- ilmenite-type ZnTiO3 (space group R-3), (0001) surface, 18.8 Å film: PBE surface energy 0.48 J/m²
- ordered TaW<sub>0.5</sub>Mo<sub>0.5</sub>Si<sub>4</sub> (space group #35), (010)-oriented surface, 4.0 Å film: r²SCAN surface energy 2.28 J/m²
- ordered Ta<sub>0.5</sub>Nb<sub>0.5</sub>Te<sub>4</sub> (space group #89), (100)-oriented surface, 6.5 Å film: RPBE (remark: doubtful: it includes the strain energy of another functional's geometry) surface energy -0.06 J/m²
- Fe5Ni (space group Cmmm), (100) surface, 8.1 Å film: MACE-MPA-0 (machine-learned potential) surface energy 2.34 J/m²
- ordered Ga<sub>0.25</sub>Al<sub>0.75</sub>As (space group #8), (010)-oriented surface, 6.0 Å film: LDA surface energy 0.85 J/m²
- Cd<sub>3</sub>S<sub>2</sub>Se (space group #156), (11-20)-oriented surface, 8.5 Å film: PBE surface energy 0.30 J/m²
- ordered Sn<sub>0.5</sub>Ge<sub>0.5</sub>O<sub>2</sub> (space group #14), (010)-oriented surface, 9.4 Å film: PBE surface energy 0.88 J/m²
- ferroelectric orthorhombic HfO<sub>2</sub>, (100)-oriented surface, 10.4 Å film: r²SCAN (remark: doubtful: it includes the strain energy of another functional's geometry) surface energy 1.58 J/m²